Task: estimate the rev-vdW-DF2 result for CO adsorbed on Al/Co-terminated CoAl(110) precovered with 11.0 O per nm² (0.91 nm² cell) (remark: the surface itself rearranges; the layer rearranges into a higher form than its reference, and a lower one may exist).
Answer: net Bader charge on the adsorbate -0.33 e, work function change on adsorption -0.33 eV and highest harmonic wavenumber of the adsorbate 1958 cm-1

Task: estimate the PBEsol on HSE06 geometries result for a manganese atom occupying a gallium lattice site neighboring a cadmium atom occupying a gallium lattice site in wurtzite GaN (P6$_{3}$mc) (charge -1, spin 2, about Cs symmetry, nucleus: Mn with 4 N at 1.87 to 2.01 Å, part of the defect and with the most spin) (remark: transition-metal guests' couplings missed their lab check; the orbital term is left out, and may be large).
Answer: isotropic ⁵⁵Mn hyperfine coupling a -84.0 MHz and axial ⁵⁵Mn hyperfine coupling b (A∥ = a + 2b) -17.5 MHz

Q: What does r2SCAN+rVV10 give for an O atom (in OS; bonded to S, and to Ti of the surface) of reacted SOCl2 (split into OS (on Ti) and 2 × Cl (on Ti)) on clean (100) surface of TiN (adsorbed at a surface density of 0.86 × 10¹⁴ per cm²) (remark: other products may be lower)?
A: The bond length O-S is 1.64 Å, the bond length O-Ti (to the surface) is 1.86 Å and the height above the adsorbate-free surface's top heavy atom is 1.9 Å.

Q: What does PBEsol on rescaled r2SCAN geometries give for the complex of substitutional Si_Ir with off-centre O_Ir in cubic Ir (Fm$\bar{3}$m) (108-site supercell, pair separation 4.26 Å, lattice-site separation 4.72 Å, 1 common host neighbor, O coordinated by 3 Ir) (remark: the same calculation in r2SCAN missed its lab check on indium's pairs in Cu and Ag; may include binding to the vacancy beside O; the interaction reaches far, so further shells and periodic images may matter)?
A: The binding energy (positive if they attract) is 0.083 eV.

Task: estimate the r2SCAN+rVV10 + transition-state theory with a kT/h prefactor result for V_O near the a-HfO$_{2}$/a-SiO$_{2}$ interface, model 2 (5.4 Å into the amorphous HfO2 from interface 1, total charge 0, reaction: among the atoms of the O vacancy + H2, a step that breaks Hf-H, Hf-H, Hf-H and Hf-O and forms Hf-H, Hf-H, Hf-O, Hf-H and Hf-O) (remark: one path at one site in one model; a more direct path may be much lower; not checked against measurements).
Answer: log10 of the zero-point-corrected forward rate per second (at 125 °C) -1.9, log10 of the zero-point-corrected forward rate per second (at 400 °C) 4.4, log10 of the zero-point-corrected reverse rate per second (at 125 °C) -2.3 and log10 of the zero-point-corrected reverse rate per second (at 400 °C) 4.2

Task: estimate the r2SCAN+rVV10 on rev-vdW-DF2 geometries result for an ordered monolayer of the thiol C6HF5S (R-SH → RS* + H*, R = pentafluorophenyl, H* on a surface anion) on bare wurtzite ZnO(10$\bar{1}$0) (coverage 2.98 molecules nm⁻², 1 per surface cell) (remark: not checked against measurements).
Answer: reaction energy per molecule (from the uncoated surface and the gas, negative if favourable) -2.53 eV

Task: estimate the B2GP-PLYP-D3(BJ)//ωB97X-D3(BJ) result for the gas-phase dissociative ionization e⁻ + TeCl(NEt2) → Te(NEt2) + Cl⁺ + 2 e⁻ (remark: not checked against measurements).
Answer: thermochemical threshold energy at 0 K 15.55 eV

Task: estimate the r2SCAN with HSE06 band edges + a polaron self-interaction correction result for Ca on Al's site in rhombohedral LaAlO3 (R-3c) (remark: r2SCAN misplaces the host's 4f levels; the host's gap may be too narrow; this method missed its lab check).
Answer: transition level above valence band (0/-1) 0.91 eV and transition level below conduction band (0/-1) 4.41 eV

Task: estimate the r2SCAN meta-GGA result for a molybdenum atom occupying an indium lattice site neighboring a carbon atom occupying an oxygen lattice site in bixbyite In$_{2}$O$_{3}$ (Ia$\bar{3}$) (In site (6 × O, 2.13–2.23 Å), q = +1) (remark: such values missed their lab check, which had only other elements).
Answer: initial-state In 3d binding-energy shift from the perfect crystal (one atom 2.7 Å from the defect's centre) 0.50 eV, initial-state In 3d binding-energy shift from the perfect crystal (one atom 3.0 Å from the defect's centre, the lower in value of 2 sorts there) 0.29 eV, initial-state In 3d binding-energy shift from the perfect crystal (one atom 3.0 Å from the defect's centre, the higher in value of 2 sorts there) 0.38 eV, initial-state In 3d binding-energy shift from the perfect crystal (one atom 3.7 Å from the defect's centre) 0.48 eV and initial-state In 3d binding-energy shift from the perfect crystal (mean over 2 atoms 3.9 Å from the defect's centre) 0.46 eV

Q: What does DFT-LDA give for polar orthorhombic (Pca21) HfO2 with uncompensated vacancies on 3.12% of the O sites (clamped to the polar phase's (111) plane at +2% biaxial strain, in its own lowest orientation, Hf32O62 cell) (remark: not checked against measurements)?
A: The energy relative to the polar Pca21 film is 0.0 meV per formula unit.

Task: estimate the PBEsol on HSE06 geometries result for Hf on Al's site next to a vacancy of O in alpha-Al2O3 (R-3c) (charge -2, spin 1/2, about C1 symmetry, nucleus: Al with 3 O at 1.92 to 2.08 Å, 2.63 Å from the atom with the most spin).
Answer: quadrupole coupling eQVzz/h of ²⁷Al -11.7 MHz and net spin on the atom (in its Voronoi cell) 0.162 electrons

Task: estimate the r2SCAN on r2SCAN+rVV10 geometries result for a C atom (in C9H17HfN2; bonded to H, 2 C and Hf; one of 5 alike) of reacted HfCp(NMe2)3 (split into C9H17HfN2 (on Al and N) and C2H6N (on Al)) on clean (10$\bar{1}$0) surface of AlN (adsorbed at a surface density of 0.59 × 10¹⁴ per cm²) (remark: other products may be lower).
Answer: Bader charge of C (ground state) -0.25 e, Bader charge of C (with the core hole, counting its charge) -1.29 e, adsorbate's gain of Bader electrons with the core hole (which overstates the charge transfer) 0.23 and range of the initial-state C 1s shifts over the like atoms (highest less lowest) 0.20 eV

Q: What does PBEsol on HSE06 geometries give for an oxygen vacancy neighboring a lanthanum atom occupying a zirconium lattice site in zircon (ZrSiO$_{4}$) (charge -2, spin 1/2, about Cs symmetry, nucleus: Zr with 7 O at 2.13 to 2.32 Å, with the most spin) (remark: not checked against measurements)?
A: The quadrupole coupling eQVzz/h of ⁹¹Zr is 20.7 MHz.

Q: What does r2SCAN meta-GGA give for a Zn atom (with a share of the trapped electrons; neighbours O at 1.94, 1.96 and 2.13 Å; nearest metal Zn at 2.53 Å; 1.61 Å from the defect) at an O vacancy (charge 0; the missing O was bonded to 1 In and 2 Zn; nearest metals Zn at 1.6 Å, Zn at 1.7 Å, In at 1.8 Å, Zn at 2.8 Å and In at 3.0 Å) in amorphous In-Ga-Zn oxide (In:Ga:Zn = 1:1:4) (remark: a learned potential made the glass)?
A: The gain of s electrons in the atom's sphere (relative to the same atom without the defect) is 0.05.

Q: What does HSE06 hybrid DFT give for N on Ge's site with added H near the interface of GeO2 on Ge(001) (4.0 Å into the Ge from interface 1) (remark: one site in one model)?
A: The net spin moment (charge state 0) is 0.00 μB.

Task: estimate the B2GP-PLYP-D3(BJ)//ωB97X-D3(BJ) result for the gas-phase dissociative ionization e⁻ + V(vinyl)4 → V(vinyl)3⁺ (rearranged) + C2H3 + 2 e⁻ (remark: not checked against measurements).
Answer: thermochemical threshold energy at 0 K 8.65 eV

Task: estimate the r2SCAN meta-GGA result for an In atom (bonded to 5 O; 2.95 Å from the defect) at interstitial H (charge -1; as a hydroxyl; nearest metals Zn at 2.5 Å, In at 2.6 Å, In at 2.6 Å, Ga at 2.6 Å and In at 2.9 Å) in amorphous indium gallium zinc oxide with an atomic ratio of In:Ga:Zn = 3:1:1 (remark: such values missed their lab check, which had only other elements; a learned potential made the glass; metals trap two of the electrons, and in HSE06 such forms are almost never as stable as charge +1; includes a lasting rearrangement of the glass).
Answer: quadrupole coupling C_Q of ¹¹⁵In 151 MHz and field-gradient asymmetry η 0.65

Q: What does r2SCAN+rVV10 give for interstitial Ti in BiSbTe3 (P2/m) (an ordered alloy) (remark: the spin is unsure; a lower state may be missing)?
A: The unpaired electrons (charge +3) is 1, the unpaired electrons (charge 0) is 2, the local moment on the Ti atom (charge +3, in its PAW sphere) is 0.91 μB and the local moment on the Ti atom (charge 0, in its PAW sphere) is 1.22 μB.

Task: estimate the transition-state theory on r2SCAN+rVV10 result for the reaction Al-O + H2 → Al-H + H-O of one molecule with one Al-O bond in Al$_{3}$O$_{3}$N with an amorphous structure (at one 1.78 Å bond picked for a low product, with the attacked Al bonded to 4 O and 1 N, and the leaving O to 3 Al at angles of 131° and 134° to the bond) (remark: not checked against measurements; a learned potential made the glass; other bonds change too; may be several orders of magnitude too high; the search is unsure in glasses with a metal; rough, as the saddle's unstable mode wasn't resolved; the attacked bond doesn't fully break; no tunnelling or back reaction).
Answer: log10 of the rate constant in s⁻¹ (once the molecule is beside the bond, 25 °C) -3.9 and log10 of the rate per bond in s⁻¹ (in equilibrium with the gas at 1 bar, 25 °C) -24.4

Task: estimate the r2SCAN meta-GGA result for Ag_i at the 30° Cd-core Shockley partial in cubic CdTe (F$\bar{4}$3m) (Burgers vector 1/6⟨112⟩, line along ⟨110⟩, glide plane (111), core structure: glide set, unreconstructed, one defect per 18.5 Å of line).
Answer: distance from Ag to its nearest atom (at the core, charge +1) 2.87 Å, Löwdin charge of Ag (at the core, charge +1) 0.49 e, distance of its best site from the core's centre (charge +1) 6.7 Å and excess Voronoi volume of its best site in the clean core (charge +1) 1.6 %

Q: What does LAK on r2SCAN geometries give for an O atom (bonded to 3 Ga; 3.28 Å from the defect) at an O vacancy (charge +2; the missing O was bonded to 3 Ga; nearest metals Ga at 2.2 Å, Ga at 2.4 Å, Ga at 2.5 Å, Ga at 2.5 Å and Ga at 2.8 Å) in amorphous gallium-zinc oxide (5:1 Ga:Zn) (remark: such values missed their lab check; a learned potential made the glass; includes a lasting rearrangement of the glass)?
A: The quadrupole coupling C_Q of ¹⁷O is 5.21 MHz.

Task: estimate the transition-state theory with Eckart tunneling on ωB97M-V//ωB97X-D3(BJ) result for the gas-phase ligand exchange MoO2(acac)2 + Al(CH3)2Cl → MoO2(acac)Cl + Al(acac)(CH3)2 (acac: acetylacetonate) (remark: not checked against measurements; overstated, as the saddle lies below the reactants).
Answer: log10 of the reaction probability per collision (100 °C, high-pressure limit) 0.0, log10 of the reaction probability per collision (200 °C, high-pressure limit) -0.2, log10 of the reaction probability per collision (300 °C, high-pressure limit) -1.0 and log10 of the reaction probability per collision (400 °C, high-pressure limit) -1.8

Q: What does rev-vdW-DF2 give for the band of the symmetric Co-Cl stretch of Cl bonded to three Co (mixed with the motion of the slab's own bonds; one mode per cell) at the reacting site after the step MoOCl4 → MoOCl3* + Cl* on clean Co(0001) surface (in-plane cell area of 0.8 nm²) (remark: not checked against measurements; the product may have lower forms)?
A: The infrared intensity (per cell, field normal to the surface) is 2.7 km/mol.

Task: estimate the r2SCAN meta-GGA result for interstitial Pt in beta-MoSi2 (P6222).
Answer: distance from the Pt atom to its nearest neighbour, Si (charge 0) 2.18 Å

Task: estimate the r2SCAN-D4//ωB97X-D3(BJ) result for the gas-phase ligand exchange Mo(CH2CHCH2)4 + AlH3 → MoH(CH2CHCH2)3 + AlH2(CH2CHCH2) (remark: not checked against measurements).
Answer: reaction enthalpy at 298 K 1.6 kJ/mol

Q: What does one-shot HSE06 on r2SCAN+rVV10 orbitals and geometries give for a freestanding (010)-oriented antipolar Pbca Hf$_{0.5}$Zr$_{0.5}$O$_{2}$ thin film with a thickness of 6 cation layers (2 NH-for-O substitution(s) per 51 Å² surface cell on each side, layer-by-layer Hf/Zr ordering, indices of the 10.0 × 5.2 × 5.1 Å bulk cell) (remark: this method missed its lab check; sensitive to the arrangement of H; the k-mesh can miss a band edge)?
A: The ionisation energy (from the bulk band edge, face with the higher vacuum level) is 8.64 eV and the ionisation energy (from the bulk band edge, face with the lower vacuum level) is 8.49 eV.

Task: estimate the HSE06 hybrid DFT result for Sn on Zr's site in monoclinic ZrO2 (P21/c) (net spin 0 μB at charge 0 and 1 μB at charge -1) (remark: one charge is never the lowest (negative U); the host also self-traps holes; such values missed their lab check).
Answer: emission width at 0 K (hole capture at charge -1) 0.62 eV

Task: estimate the B2GP-PLYP-D3(BJ)//ωB97X-D3(BJ) result for the gas-phase dissociation Co(CO)(NO)(thf) → Co(CO)(thf) + NO (thf: tetrahydrofuran) (remark: not checked against measurements; spin-contaminated; an electronic state is unsure).
Answer: bond dissociation energy at 0 K 1.53 eV

Q: What does harmonic transition-state theory on rev-vdW-DF2 give for the reaction Si2Cl6* → 2 SiCl3* on Ni-terminated δ-Ni2Si(100) (axes b < a < c) precovered with 3.8 Cl per nm² (1.05 nm² cell) (remark: this method missed its lab check on clean surfaces' barriers; the layer rearranges into a higher form than its reference, and a lower one may exist; the barrier may be too high, as the path starts above the reactants' lowest state; the surface itself rearranges; only an estimate, as no saddle converged; may be too fast, as any rise to the separated fragments isn't counted)?
A: The log10 of the forward rate constant in s⁻¹ (200 °C) is 6.6, the log10 of the forward rate constant in s⁻¹ (300 °C) is 7.5 and the log10 of the forward rate constant in s⁻¹ (400 °C) is 8.1.

Q: What does TASK on r2SCAN geometries give for Mo:MgZnO$_{2}$ (Pmc2₁) at [Mo] = 6.6×10²⁰ cm⁻³, i.e. 3.12% of the Zn sites (ordered alloy, periodic array of neutral dopants, at the undoped r2SCAN lattice, site symmetry 1, no spin-orbit coupling) (remark: not checked against measurements; another form is close in energy, and other methods may prefer it; its carriers are neither clearly free nor bound)?
A: The calculated mean energy of the lowest majority-spin Mo d level in the gap (above the valence band edge) is 2.32 eV, the calculated bottom of the lowest majority-spin Mo d level in the gap (above the valence band edge) is 2.32 eV, the calculated top of the lowest majority-spin Mo d level in the gap (above the valence band edge) is 2.32 eV, the filling of the lowest majority-spin Mo d level in the gap is 100 % and the share on Mo of the lowest majority-spin Mo d level in the gap is 80 %.

Task: estimate the r2SCAN+rVV10 result for the reaction O(surface) + 2 HCl(g) → 2 Cl(surface) + H2O(g) on hexagonal La$_{2}$O$_{3}$ (0001), bare before modification, with 3.3 O/nm² substituted by 2 Cl each (surface area of 1.20 nm² per cell) (remark: not checked against measurements; a rebuilt layer, which a real surface needn't reach).
Answer: mean reaction energy (from zero up to this coverage) -3.05 eV and mean reaction energy (from 1.7 per nm² up to this coverage) -3.40 eV

Task: estimate the HSE06 hybrid DFT result for O-site N near the a-HfO$_{2}$/a-InGa$_{3}$Zn$_{2}$O$_{8}$ interface (within a-HfO$_{2}$, 1.1 Å beyond interface 1, first shell of 3 Hf) (remark: one site in one model; shallow levels aren't counted; includes a wider rearrangement of the stack; a more oxidized form may be more stable).
Answer: stable charge with the Fermi level at the VBM of amorphous InGa3Zn2O8 5 e and stable charge with the Fermi level at the CBM of amorphous InGa3Zn2O8 -1 e